At the BLYP level, silica (SiO2) (P6322, #182) (pressure: 8 GPa) shows a calculated energy gap of 5.7 eV. As measured, SiO2 (phase not stated) at ambient pressure has a band gap of 9.0 eV (indirect).

At the PBE level, HgCd2Zn2S5 (R3m, #160) (biaxial ε∥ = +1%, (0001) plane) shows a calculated energy gap of 0.7 eV.

At the PBE0@PBE level, ordered Sn0.125Ge0.875Se (Cm, #8) (biaxial ε∥ = +2.4%, (001) plane) shows a calculated energy gap of 2.2 eV.

According to PBE, Na5MnO4 (Pmn21, #31) (spin-paired calculation) has a calculated energy gap of 0.0 eV.

At the HSE06+D3(BJ) level, beryllium sulfate (BeSO4) (I-4, #82) (-3% uniaxial deformation along [110]) shows a calculated energy gap of 9.1 eV.

According to rSCAN, Zr3Ti3Hg2 (R32) (+1% biaxial strain in the (10-10) plane) has a calculated energy gap of 0.0 eV.

According to HSE06@PBE, tantalum pentoxide (Ta2O5) (Pmm2, #25) has a calculated energy gap of 3.9 eV. Experimentally, Ta2O5 (phase not stated) has a band gap of 3.9 eV.

According to HSE06@PBE, K2Sr2Si2O7 (P-3) has a calculated energy gap of 4.7 eV.

At the PBE0@PBE level, Sr2CP2Cl2 (C2/m, #12) (biaxial ε∥ = -2%, (001) plane) shows a calculated energy gap of 2.9 eV.

According to GW (G0W0@PBE), aluminum tantalate (AlTaO4) (P-4m2, #115) has a calculated energy gap of 4.5 eV.

At the PBEsol level, PtPd3Ge4 (Pm, #6) (biaxial ε∥ = -3%, (001) plane) shows a calculated energy gap of 0.0 eV.

At the PBE level, ordered InP0.5As0.5 (R3m, #160) (biaxial ε∥ = -2.4%, (11-20) plane) (remark: doubtful: the gap is so narrow that the bands may be crossed or inverted) shows a calculated energy gap of 0.0 eV.

At the HSE06@PBE level, ordered Mg0.5Zn0.5O (P3m1, #156) (biaxial ε∥ = -4.5%, (0001) plane) shows a calculated energy gap of 3.6 eV. Experiment gives Mg0.5Zn0.5O (alloy) a band gap of 4.5 eV (film).

According to LDA (VWN), TaGe2 (I4/mmm) (+3% uniaxial strain along [100]) has a calculated energy gap of 0.0 eV. Experimentally, unstrained TaGe2 (phase not stated) has a band gap of 0 eV (metallic, no gap).

At the LDA level, WHfO4 (P2/c, #13) shows a calculated energy gap of 0.0 eV.

At the WC level, PbMgSeTe (P3m1, #156) shows a calculated energy gap of 0.9 eV.

According to HSE06@PBE, yttrium orthoaluminate (YAlO3) (R-3c, #167) (fixed LaAlO3 cell) has a calculated energy gap of 7.0 eV.

At the r2SCAN level, germane (GeH4) (Cmcm, #63) shows a calculated energy gap of 0.0 eV.

According to HSE06@PBE, Ge2Si (C2/m, #12) (pressure: 8 GPa) has a calculated energy gap of 1.0 eV.

According to r2SCANh, Pb2TiSnO6 (Amm2) has a calculated energy gap of 3.3 eV.

At the GW (G0W0@PBE) level, GeSiO4 (F-43m) shows a calculated energy gap of 7.4 eV.

According to rSCAN, AuPdIn8 (C222, #21) has a calculated energy gap of 0.0 eV.

According to PBE0@PBE, Cd5PbS6 (Cm, #8) has a calculated energy gap of 2.5 eV.

At the r2SCAN level, gallium selenide (GaSe) (I4/mcm, #140) shows a calculated energy gap of 0.3 eV. As measured, GaSe (phase not stated) has a band gap of 2.05 eV (298 K).

At the HSE06+D3(BJ) level, GeSiN2O (Cc, #9) (Cc site ordering, fraction of unlike pairs = 71%) shows a calculated energy gap of 5.5 eV.

At the PBE level, H2YGaO4 (Pm) (-3% biaxial strain in the (001) plane) shows a calculated energy gap of 3.3 eV.

At the GFN1-xTB (tight binding) level, willemite-II Si3N4 (I-43d) (+2% uniaxial strain along [111]) shows a calculated energy gap of 4.5 eV. Experimentally, unstrained Si3N4 (amorphous) has a band gap of 5.0 eV (298 K).

At the PBE level, WMoS2Te2 (P-6m2, #187) (biaxial ε∥ = +0.5%, (10-10) plane) shows a calculated energy gap of 0.0 eV.

According to AM05, a sheet of NbSnS4 has a calculated energy gap of 0.0 eV.

According to GW (G0W0@PBE), SbAsTa2O8 (P1, #1) has a calculated energy gap of 3.8 eV.

According to PBEsol, B-Nb2O5 (C2/c) has a calculated energy gap of 2.6 eV. When Nb2O5 (phase not stated) is measured, the band gap is 3.4 eV (n-type).

According to GW (G0W0@PBE), TaNbO5 (Pm, #6) has a calculated energy gap of 3.1 eV.